{"formula": "cubic RaTe", "sg": "Fm-3m, no. 225", "xc": "r2SCAN", "energy of formation [eV/atom]": -2.01}
{"formula": "monoclinic CsF10Sb3", "sg": "Cm, no. 8", "xc": "r2SCAN", "energy of formation [eV/atom]": -2.57}
{"formula": "TeO2", "sg": "P-3", "xc": "r2SCAN+rVV10", "energy of formation [eV/atom]": -0.89, "measured": "TeO2 (P41212): formation enthalpy -77.1 kcal/mol (298 K)"}
{"formula": "cubic Cr3F6O6Sb4", "sg": "I23, no. 197", "xc": "PBE", "energy of formation [eV/atom]": -1.75}